Calculations on the band of the Ta-Cl stretch of Cl bonded to Hf and Ta (mixed with the Ta-Cl stretch of Cl bonded to Ta; one mode per cell) at the reacting site after the step O-H* + TaCl5 → O-TaCl4* + HCl on hydroxylated m-HfO₂(1̄11) with 2.3 terminal and 2.3 bridging OH groups per nm² (1.3 nm² surface cell) with rev-vdW-DF2 (remark: such values missed their lab check in r2SCAN+rVV10; the product may have lower forms; less sure, as it couples to atoms that were held) yield a ν̃_harm of 309 1/cm.

With rev-vdW-DF2, we obtain for the band of the umbrella of SiH3 bonded to Ge (one mode per cell) at the reacting site after the step SiH3CH3(g) → SiH3* + CH3* (at the two atoms of one dimer (bare Si and bare Ge)) on otherwise H-covered Si(001)-2×1 (2.4 nm² cell) (remark: the product may have lower forms) a ν̃_harm of 826 1/cm.